Calculated properties

r²SCAN run on antiperovskite Gd3AlC finished: solar energy absorption of an opaque layer = 53 %, light transmittance τ_v of a 10 nm layer = 26 %, absorptive part ε_2 of the interband dielectric function averaged from 800 to 2500 nm = 21
r2SCAN+rVV10 run on SrAu2Te2 in P-3m1, #164 finished: solar energy absorption of an opaque layer = 66 %, light transmittance τ_v of a 10 nm layer = 42 %, width of the hyperbolic frequency range = 0.00 eV, absorptive part ε_2 of the interband dielectric function averaged from 800 to 2500 nm = 7.7
r²SCAN run on Hf5Ru6Sn in Immm finished: solar energy absorption of an opaque layer = 48 %, light transmittance τ_v of a 10 nm layer = 21 %, width of the hyperbolic frequency range = 0.00 eV, absorptive part ε_2 of the interband dielectric function averaged from 800 to 2500 nm = 26
r2SCAN+rVV10 run on Bi8Se3 in R-3m, #166 finished: solar energy absorption of an opaque layer = 42 %, light transmittance τ_v of a 10 nm layer = 11 %, width of the hyperbolic frequency range = 0.00 eV, absorptive part ε_2 of the interband dielectric function averaged from 800 to 2500 nm = 29
r²SCAN run on Sr4Ca3Sn3N2 in Cmmm, #65 finished: solar energy absorption of an opaque layer = 62 %, light transmittance τ_v of a 10 nm layer = 35 %, width of the hyperbolic frequency range = 0.00 eV, absorptive part ε_2 of the interband dielectric function averaged from 800 to 2500 nm = 6.4
r²SCAN run on Sr2GeN2 in Cmce, #64 finished: solar energy absorption of an opaque layer = 73 %, light transmittance τ_v of a 10 nm layer = 74 %, width of the hyperbolic frequency range = 0.56 eV, absorptive part ε_2 of the interband dielectric function averaged from 800 to 2500 nm = 4.1
r2SCAN+U run on CrSnO4 in I-4m2, #119 finished: solar energy absorption of an opaque layer = 79 %, light transmittance τ_v of a 10 nm layer = 86 %, width of the hyperbolic frequency range = 0.00 eV, absorptive part ε_2 of the interband dielectric function averaged from 800 to 2500 nm = 6.9
r2SCAN+rVV10 run on Ba2SrTe2 in P4/mbm, #127 finished: solar energy absorption of an opaque layer = 74 %, light transmittance τ_v of a 10 nm layer = 72 %, width of the hyperbolic frequency range = 0.00 eV, absorptive part ε_2 of the interband dielectric function averaged from 800 to 2500 nm = 10
r²SCAN run on Ga6Ge5 in R-3c finished: solar energy absorption of an opaque layer = 37 %, light transmittance τ_v of a 10 nm layer = 8 %, width of the hyperbolic frequency range = 0.00 eV, absorptive part ε_2 of the interband dielectric function averaged from 800 to 2500 nm = 24
r2SCAN+rVV10 run on RbTlSb in C2/m, #12 finished: solar energy absorption of an opaque layer = 62 %, light transmittance τ_v of a 10 nm layer = 32 %, width of the hyperbolic frequency range = 0.00 eV, absorptive part ε_2 of the interband dielectric function averaged from 800 to 2500 nm = 6.8
r2SCAN+rVV10 run on Ga4Bi3As in P-43m, #215 finished: solar energy absorption of an opaque layer = 56 %, light transmittance τ_v of a 10 nm layer = 33 %, absorptive part ε_2 of the interband dielectric function averaged from 800 to 2500 nm = 14
r2SCAN+rVV10 run on CaSn3Se4 in Cmmm, #65 finished: solar energy absorption of an opaque layer = 54 %, light transmittance τ_v of a 10 nm layer = 22 %, width of the hyperbolic frequency range = 0.00 eV, absorptive part ε_2 of the interband dielectric function averaged from 800 to 2500 nm = 8.4
r2SCAN+rVV10 run on Cu2SnTe3 in Imm2, #44 finished: solar energy absorption of an opaque layer = 63 %, light transmittance τ_v of a 10 nm layer = 43 %, width of the hyperbolic frequency range = 0.00 eV, absorptive part ε_2 of the interband dielectric function averaged from 800 to 2500 nm = 11
r2SCAN+rVV10 run on Ag2SiTe3 in Imm2 finished: solar energy absorption of an opaque layer = 70 %, light transmittance τ_v of a 10 nm layer = 51 %, width of the hyperbolic frequency range = 0.27 eV, absorptive part ε_2 of the interband dielectric function averaged from 800 to 2500 nm = 4.2
r²SCAN run on Mo3Zn3C in Fd-3m, #227 finished: solar energy absorption of an opaque layer = 41 %, light transmittance τ_v of a 10 nm layer = 18 %, absorptive part ε_2 of the interband dielectric function averaged from 800 to 2500 nm = 52
r2SCAN+rVV10 run on AsP in P2/m finished: solar energy absorption of an opaque layer = 60 %, light transmittance τ_v of a 10 nm layer = 35 %, width of the hyperbolic frequency range = 0.00 eV, absorptive part ε_2 of the interband dielectric function averaged from 800 to 2500 nm = 4.1
r²SCAN run on PuSF in P4/nmm finished: solar energy absorption of an opaque layer = 80 %, light transmittance τ_v of a 10 nm layer = 83 %, width of the hyperbolic frequency range = 0.00 eV, absorptive part ε_2 of the interband dielectric function averaged from 800 to 2500 nm = 4.6
r2SCAN+rVV10 run on RbHgTe in Imm2, #44 finished: solar energy absorption of an opaque layer = 70 %, light transmittance τ_v of a 10 nm layer = 55 %, width of the hyperbolic frequency range = 0.00 eV, absorptive part ε_2 of the interband dielectric function averaged from 800 to 2500 nm = 6.1
r²SCAN run on W3Al8 in C2/m, #12 finished: solar energy absorption of an opaque layer = 51 %, light transmittance τ_v of a 10 nm layer = 18 %, width of the hyperbolic frequency range = 0.00 eV, absorptive part ε_2 of the interband dielectric function averaged from 800 to 2500 nm = 11
r²SCAN run on NaZn4Sb3 in P63/mmc, #194 finished: solar energy absorption of an opaque layer = 60 %, light transmittance τ_v of a 10 nm layer = 31 %, width of the hyperbolic frequency range = 0.00 eV, absorptive part ε_2 of the interband dielectric function averaged from 800 to 2500 nm = 2.4
r²SCAN run on ErPdAs in Pnma, #62 finished: solar energy absorption of an opaque layer = 55 %, light transmittance τ_v of a 10 nm layer = 23 %, width of the hyperbolic frequency range = 0.00 eV, absorptive part ε_2 of the interband dielectric function averaged from 800 to 2500 nm = 9.8
r²SCAN run on SrBiO3 in R-3, #148 finished: solar energy absorption of an opaque layer = 81 %, light transmittance τ_v of a 10 nm layer = 89 %, width of the hyperbolic frequency range = 0.47 eV, absorptive part ε_2 of the interband dielectric function averaged from 800 to 2500 nm = 3.2
r²SCAN run on BaMg4Si3 in P4/mmm finished: solar energy absorption of an opaque layer = 55 %, light transmittance τ_v of a 10 nm layer = 19 %, width of the hyperbolic frequency range = 0.00 eV, absorptive part ε_2 of the interband dielectric function averaged from 800 to 2500 nm = 4.1
r2SCAN+rVV10 run on Sr2AuBi2 in C2/m, #12 finished: solar energy absorption of an opaque layer = 56 %, light transmittance τ_v of a 10 nm layer = 27 %, width of the hyperbolic frequency range = 0.00 eV, absorptive part ε_2 of the interband dielectric function averaged from 800 to 2500 nm = 16